Calculated properties

When tantalum dioxyfluoride (space group P4/mmm) (-1.2% uniaxial strain along [001]) is calculated with DFT-PBE, the average transverse strain is 0.047 %.
When breithauptite (nickel antimonide) (space group P6_3/mmc) (+2% uniaxial strain along [0001]) is calculated with DFT (r2SCAN), the average transverse strain is -0.516 %.
When Mg3Zn3S5Se (space group P3m1) (-1.5% uniaxial strain along [11-20]) is calculated with DFT (r2SCAN), the average transverse strain is 0.457 %.
When Ti5C2N3 (space group I4/mmm) (-3% uniaxial strain along [001]) is calculated with DFT-PBE, the average transverse strain is 0.579 %.
When Al3P2As (space group P3m1) (-0.5% uniaxial strain along [0001]) is calculated with DFT-PBE, the average transverse strain is 0.096 %.
We ran PBE+D3(BJ) on ordered GaTe0.25Se0.75 (space group P3m1) (-0.75% uniaxial strain along [1-100]) and found that its average transverse strain is 0.184 %.
We ran DFT (LDA) on MgZnCu (space group Imma) (+1.2% uniaxial strain along [100]) (remark: doubtful) and found that its average transverse strain is -0.232 %.
We ran DFT-PBE on w-BN (space group P63mc) (-1.2% uniaxial strain along [1-100]) and found that its average transverse strain is 0.115 %.
When SnPbSeTe (space group P4/mmm) (+3% uniaxial strain along [001]) is calculated with DFT-PBEsol, the average transverse strain is -0.155 %.
We ran DFT-PBEsol on InAl3C3 (space group P-6m2) (-1.5% uniaxial strain along [1-100]) and found that its average transverse strain is 0.508 %.
When ordered In0.5Ga0.5N (space group P3m1) (+1.2% uniaxial strain along [0001]) is calculated with DFT-PBEsol, the average transverse strain is -0.300 %.
We ran DFT-PBE on ordered AlP0.5As0.5 (space group R3m) (+0.75% uniaxial strain along [11-20]) and found that its average transverse strain is -0.184 %.
We ran DFT-PBEsol on Mg2Ti3O8 (space group P63mc) (-0.75% uniaxial strain along [0001]) and found that its average transverse strain is 0.140 %.
When KCo2Hg9 (space group P6/mmm) (-1% uniaxial strain along [1-100]) is calculated with DFT-PBE, the average transverse strain is 0.432 %.
We ran DFT (LDA) on 4H-Cu (space group P63/mmc) (+1.5% uniaxial strain along [11-20]) and found that its average transverse strain is -0.536 %.
When CrMn3Ge4 (space group R3) (-1.2% uniaxial strain along [0001]) is calculated with DFT-PBE, the average transverse strain is 0.397 %.
We ran PBE+D3(BJ) on BaSnF4 (space group P4/nmm) (+1% uniaxial strain along [110]) and found that its average transverse strain is -0.409 %.
When ordered Sc0.4In0.4Al0.2N (space group R3m) (-1.5% uniaxial strain along [0001]) is calculated with DFT-PBEsol, the average transverse strain is 0.307 %.
When TiMo2Si2C5 (space group R3m) (+1.5% uniaxial strain along [1-100]) is calculated with DFT-PBE, the average transverse strain is -0.413 %.
We ran DFT-PBE on CuNbO3 (space group R-3c) (-2% uniaxial strain along [11-20]) and found that its average transverse strain is 0.829 %.
We ran DFT (r2SCAN) on ordered In0.4Ga0.2Al0.4P (space group R3m) (+1.2% uniaxial strain along [1-100]) and found that its average transverse strain is -0.297 %.
When chromium nitride (space group I4/mmm) (-0.8% uniaxial strain along [110]) is calculated with DFT-PBE, the average transverse strain is 0.128 %.
When lutetium tantalate (space group P2/c) (-0.75% uniaxial strain along [100]) is calculated with DFT-PBE, the average transverse strain is 0.359 %.
We ran DFT-PBE on Si2CGe (space group R3m) (-1.5% uniaxial strain along [0001]) and found that its average transverse strain is 0.808 %.
We ran DFT-PBEsol on La2RuAlO6 (space group R-3) (-0.5% uniaxial strain along [0001]) and found that its average transverse strain is 0.165 %.
When InGaO3 (space group R3c) (+1.5% uniaxial strain along [0001]) is calculated with DFT-PBEsol, the average transverse strain is -0.318 %.
When Ti4NbN5 (space group R-3m) (-1.5% uniaxial strain along [0001]) is calculated with DFT (LDA), the average transverse strain is 0.456 %.
When PdNiIn3 (space group P3m1) (+0.75% uniaxial strain along [0001]) is calculated with DFT-PBEsol, the average transverse strain is -0.203 %.
When HfZrTi2O8 (space group P422) (-4.5% uniaxial strain along [110]) is calculated with DFT (r2SCAN), the average transverse strain is 1.692 %.
When K3Au3Sb2 (space group R-3m) (+1.5% uniaxial strain along [0001]) is calculated with DFT-PBE, the average transverse strain is -0.497 %.
When ordered Ge1.5Si1.5N4 (space group R-3m) (+3.6% uniaxial strain along [1-100]) is calculated with DFT-PBEsol, the average transverse strain is -0.587 %.
When KBe2BO3F2 (space group R-3c) (+2.4% uniaxial strain along [0001]) is calculated with DFT-PBEsol, the average transverse strain is -0.138 %.